First-principles data

According to ωB97M(2)//PBE0-D3(BJ), the gas-phase reaction SiH3(tBu) → SiH2 + isobutane has a reaction enthalpy at 298 K of 217.8 kJ mol⁻¹. At the rev-vdW-DF2//PBE0-D3(BJ) level, the gas-phase reaction Al(CH3CH(CH2)CH3)2(N(CH3)2) → Al(CH3CH(CH2)CH3)(CH3CHCH2)(N(CH3)2) + CH3 (remark: not checked against measurements) shows a reaction enthalpy at 298 K of 315.2 kJ mol⁻¹. According to CCSD(T)//PBE0-D3(BJ), the gas-phase reaction Zr(MeCp)2Me(OMe) → Zr(MeCp)2HMe + HCHO (remark: not checked against measurements) has a reaction enthalpy at 298 K of 233.8 kJ mol⁻¹. According to optB88-vdW//PBE0-D3(BJ), the gas-phase reaction Si(CH3)3(N(CH3)2) → Si(CH2)(CH3)(N(CH3)2) + CH4 (remark: not checked against measurements) has a reaction enthalpy at 298 K of 185.5 kJ mol⁻¹. According to r2SCAN-D4//PBE0-D3(BJ), the gas-phase reaction Hf(N(CH3)2)3Cp → Hf(CH3NCH2)(N(CH3)2)Cp + HN(CH3)2 (remark: not checked against measurements) has a reaction enthalpy at 298 K of 219.5 kJ mol⁻¹. According to ωB97M-V//PBE0-D3(BJ), the gas-phase reaction AlH2Br → AlH2 + Br (remark: not checked against measurements) has a reaction enthalpy at 298 K of 431.9 kJ mol⁻¹. At the PBE0-D3(BJ)//ωB97X-D3(BJ) level, the gas-phase ligand exchange Cu(acac)2 + SiH3N(CH3)2 → Cu(N(CH3)2)(acac) + SiH3OC(CH3)(CHC(CH3)(O)) (acac: acetylacetonate) (remark: not checked against measurements) shows an enthalpy of reaction at 298 K of 93.1 kJ mol⁻¹. According to ωB97M-V//ωB97X-D3(BJ), the gas-phase oxidative addition Ir(EtCp) + H2 → IrH2(EtCp) (remark: this method missed its lab check on transition metals' reaction enthalpies; strong spin-orbit coupling is left out) has an enthalpy of reaction at 298 K of -263.4 kJ mol⁻¹, a Δ$_r$G(100 °C, 1 bar) of -212.7 kJ mol⁻¹, a Δ$_r$G(200 °C, 1 bar) of -198.9 kJ mol⁻¹, a Δ$_r$G(300 °C, 1 bar) of -184.9 kJ mol⁻¹ and a Δ$_r$G(400 °C, 1 bar) of -170.9 kJ mol⁻¹. According to r2SCAN-D4//PBE0-D3(BJ), the gas-phase reaction Ti(nPr)(OMe)3 → TiH(OMe)3 + propene (remark: not checked against measurements) has a reaction enthalpy at 298 K of 119.6 kJ mol⁻¹. At the ωB97M(2)//PBE0-D3(BJ) level, the gas-phase reaction Ga(NEt2)3 → Ga(NHEt)(NEt2)2 + C2H4 (remark: not checked against measurements) shows a reaction enthalpy at 298 K of 77.2 kJ mol⁻¹. According to PBE0-D3(BJ), the gas-phase reaction Ta(nPr)Cl4 → TaHCl4 + propene (remark: not checked against measurements) has a reaction enthalpy at 298 K of 122.1 kJ mol⁻¹ and an entropy change of the reaction at 298 K and 1 bar of 172 J/(mol K). According to ωB97M-V//ωB97X-D3(BJ), the gas-phase oxidative addition MoCp2 + SiH2Cl2 → MoH(SiHCl2)Cp2 (remark: this method missed its lab check on transition metals' reaction enthalpies) has an enthalpy of reaction at 298 K of -174.9 kJ mol⁻¹, a Δ$_r$G(100 °C, 1 bar) of -100.8 kJ mol⁻¹, a Δ$_r$G(200 °C, 1 bar) of -81.1 kJ mol⁻¹, a Δ$_r$G(300 °C, 1 bar) of -61.6 kJ mol⁻¹ and a Δ$_r$G(400 °C, 1 bar) of -42.2 kJ mol⁻¹. At the ωB97M-V//ωB97X-D3(BJ) level, the gas-phase protolysis CuCl + CH3CH(CH3)OH → Cu(CH3CH(CH3)O) + HCl (remark: this method missed its lab check on transition metals' reaction enthalpies) shows an enthalpy of reaction at 298 K of 121.9 kJ mol⁻¹, a Δ$_r$G(100 °C, 1 bar) of 127.8 kJ mol⁻¹, a Δ$_r$G(200 °C, 1 bar) of 129.8 kJ mol⁻¹, a Δ$_r$G(300 °C, 1 bar) of 131.7 kJ mol⁻¹ and a Δ$_r$G(400 °C, 1 bar) of 133.6 kJ mol⁻¹. At the ωB97M-V//PBE0-D3(BJ) level, the gas-phase reaction Al(CH3CH(CH2)CH3)F2 → AlHF2 + CH3C(CH2)CH3 (remark: not checked against measurements) shows a reaction enthalpy at 298 K of 112.5 kJ mol⁻¹. At the ωB97M-V//PBE0-D3(BJ) in PySCF level, the gas-phase reaction Al(EtCp)(CH3)2 → Al(CH3)2 + EtCp (remark: not checked against measurements) shows a reaction enthalpy at 298 K of 340.0 kJ mol⁻¹. According to PBE0-D3(BJ)//ωB97X-D3(BJ), the gas-phase oxidative addition Rh(MeCp) + H2 → RhH2(MeCp) (remark: the same calculation in ωB97M-V missed its lab check on transition metals' reaction enthalpies) has an enthalpy of reaction at 298 K of -123.5 kJ mol⁻¹. At the ωB97M(2)//PBE0-D3(BJ) level, the gas-phase reaction Nb(OEt)5 + H2O → Nb(OH)(OEt)4 + EtOH (remark: not checked against measurements) shows a reaction enthalpy at 298 K of 11.7 kJ mol⁻¹. At the PW6B95-D3(BJ)//ωB97X-D3(BJ) level, the addition reaction MoOCl$_4$ + HCl → Mo(OH)Cl$_5$ in the gas phase (remark: not checked against measurements) shows an enthalpy of reaction at 298 K of 70.2 kJ mol⁻¹. At the r2SCAN+rVV10//PBE0-D3(BJ) level, the gas-phase reaction Co(iPr-dad)2 → Co(CH3CH(CH3)NCHCHNCHCH3)(iPr-dad) + CH3 (iPr-dad: 1,4-diisopropyl-1,4-diazabutadiene) (remark: not checked against measurements) shows a reaction enthalpy at 298 K of 203.6 kJ mol⁻¹. According to CCSD(T)//ωB97X-D3(BJ), the reaction of AlCl3 with N2H4 to form Al(NH2NH)Cl2 and HCl in the gas phase has an enthalpy of reaction at 298 K of 38.6 kJ mol⁻¹. At the ωB97M-V//PBE0-D3(BJ) level, the gas-phase reaction cyclo[CHCHCHCHCHCHCHCH] → cyclo[CCHCHCHCHCHCHCH] + H shows a reaction enthalpy at 298 K of 406.4 kJ mol⁻¹. According to ωB97M(2)//PBE0-D3(BJ), the gas-phase reaction HCOOH → COOH + H (remark: not checked against measurements) has a reaction enthalpy at 298 K of 411.1 kJ mol⁻¹. According to PW6B95-D3(BJ)//ωB97X-D3(BJ), the Cu(dmap)2 + H → Cu(CH$_3$N(CH$_2$)CH$_2$CH(CH$_3$)O)(dmap) + H$_2$ abstraction channel in the gas phase (dmap: 1-dimethylamino-2-propoxide) (remark: the same calculation in ωB97M-V missed its lab check on transition metals' reaction enthalpies) has an enthalpy of reaction at 298 K of -115.5 kJ mol⁻¹. According to ωB97M-V//PBE0-D3(BJ), the gas-phase reaction InMe2Cl + NH3 → InMe2(NH2) + HCl (remark: not checked against measurements) has a reaction enthalpy at 298 K of 117.6 kJ mol⁻¹, a Gibbs free energy of reaction at 298 K and 1 bar of 116 kJ mol⁻¹, a Gibbs free energy of reaction at 500 K and 1 bar of 115 kJ mol⁻¹ and a Gibbs free energy of reaction at 700 K and 1 bar of 114 kJ mol⁻¹. At the r2SCAN-D4//ωB97X-D3(BJ) level, the gas-phase abstraction SiH3CH3 + Br → SiH2CH3 + HBr shows an enthalpy of reaction at 298 K of 5.4 kJ mol⁻¹. According to r2SCAN-D4//PBE0-D3(BJ), the gas-phase reaction Al(CH3)F2 → AlF + CH3F (remark: not checked against measurements) has a reaction enthalpy at 298 K of 354.8 kJ mol⁻¹. At the CCSD(T)//ωB97X-D3(BJ) level, the gas-phase ligand exchange CoCp(CO)2 + AlH3 → CoH(CO)2 + AlH2Cp (remark: not checked against measurements) shows an enthalpy of reaction at 298 K of 211.7 kJ mol⁻¹. According to PBE0-D3(BJ), the gas-phase reaction W(O)HCl3 → WOCl2 + HCl (remark: not checked against measurements; a ground state's spin is unsure) has a reaction enthalpy at 298 K of 155.4 kJ mol⁻¹ and an entropy change of the reaction at 298 K and 1 bar of 160 J/(mol K). At the r2SCAN-D4//ωB97X-D3(BJ) level, the gas-phase ligand exchange Si(CH3)3(N(CH3)2) + SiH2Cl2 → SiCl(CH3)3 + SiH2ClN(CH3)2 (remark: not checked against measurements) shows an enthalpy of reaction at 298 K of -36.3 kJ mol⁻¹. According to PBE0-D3(BJ), the gas-phase reaction HfCp2Cl2 + NH3 → HfCpCl2(NH2) + CpH (remark: not checked against measurements) has a reaction enthalpy at 298 K of 66.9 kJ mol⁻¹ and an entropy change of the reaction at 298 K and 1 bar of 42 J/(mol K). At the CCSD(T)//PBE0-D3(BJ) level, the gas-phase reaction WH6 + H2O → WH5(OH) + H2 (remark: not checked against measurements) shows a reaction enthalpy at 298 K of -146.9 kJ mol⁻¹. At the optB88-vdW//PBE0-D3(BJ) level, the gas-phase reaction Hf(N(CH3)2)3Cp → Hf(N(CH3)2)2Cp + N(CH3)2 (remark: not checked against measurements) shows a reaction enthalpy at 298 K of 364.5 kJ mol⁻¹.